Compound & Symmetry & Case & Method & Remark & Result \\
\hline
MnNiS$_2$ & #166 & - & PET-OMat-S (machine-learned potential) & - & bulk modulus 96 GPa \\
V$_2$IrRh & #65 & [100], [001] shear strain component = +3.6% & hybrid DFT (HSE06) & - & theoretical band gap 0.00 eV \\
Sn2S3Se & P3m1 & +1% biaxial strain in the (0001) plane & rev-vdW-DF2 & - & mean electron effective mass 0.34 m_e \\
Zn$_3$HgSe$_4$ & #25 & Pm ordering & PBE0 & doubtful: it includes the strain energy of another functional's geometry & energy relative to the Pmm2 order 0.034 meV/atom \\
In$_2$Al$_6$Sb$_5$As$_3$ & #156 & biaxial ε$_∥$ = -0.5%, (0001) plane & hybrid DFT (HSE06) & - & theoretical band gap 0.38 eV \\
FeIr$_4$In$_3$ & #123 & - & DFT (LDA) & - & net magnetic moment 0.50 μB/atom \\
Ca2OF2 & P-3m1 & - & SevenNet-l3i5 (machine-learned potential) & - & shear modulus (Hill average) 37.04 GPa; Young's modulus (Hill average) 96.41 GPa; elastic constant C11 142.3 GPa; elastic constant C12 73.52 GPa; elastic constant C13 54.71 GPa; elastic constant C33 98.18 GPa \\
C4F6 & R-3m & at 3 GPa & rVV10 & doubtful & hole mass (harmonic mean over directions) 5.487 m_e \\